Q: What does PBEsol + Boltzmann transport give for CaNi2P2 (space group I4/mmm) (remark: the same calculation in r2SCAN missed its lab check)?
A: The ρph along the a axis at 673 K is 40.2 uOhm cm, the electron-phonon resistivity at 673 K along [001] is 20.7 uOhm cm and the phonon-limited electrical resistivity at 673 K, averaged over directions is 30.6 uOhm cm.

Q: What does HSE06-D3(BJ)//r2SCAN+rVV10 give for HfCl4 adsorbed on a full inhibitor layer of 2,2,6,6-tetramethyl-3,5-heptanedione (enol) (bound by Hthd + OH* → C11H19O2* + H2O; 1.4 per nm²) on non-crystalline SiO2 with 4.1 surface OH groups per square nanometer (1.45 nm² cell) (remark: not checked against measurements; one patch of a glass that a learned potential made; the reference layer relaxed to a lower form; the slab has a lower form)?
A: The molecular adsorption energy (negative if bound) is -1.08 eV.

Task: estimate the r2SCAN+rVV10 result for dicobalt hexacarbonyl tert-butylacetylene adsorbed on bare monoclinic HfO2(-111) (coverage 0.76 per nm², intact) (remark: at best metastable, as a reacted form is lower in r2SCAN+rVV10).
Answer: E_def,surf 1.57 eV, distortion energy of the adsorbate, E_dist,ads 1.88 eV, interaction energy between the deformed adsorbate and the deformed surface -5.40 eV and dispersion component of the adsorption energy from the nonlocal correlation functional -0.86 eV

Q: What does transition-state theory on optB88-vdW//r2SCAN+rVV10 give for trimethylamine adsorbed on bare ruthenium(0001) (1.01 nm² cell) (remark: not checked against measurements)?
A: The activation energy for molecular desorption from the Arrhenius equation at 250 °C is 1.23 eV, the log10 of the molecular desorption rate constant in s⁻¹ at 150 °C is 2.3, the log10 of the molecular desorption rate constant in s⁻¹ at 250 °C is 5.1, the log10 of the molecular desorption rate constant in s⁻¹ at 350 °C is 7.0 and the log10 of the molecular desorption rate constant in s⁻¹ at 450 °C is 8.4.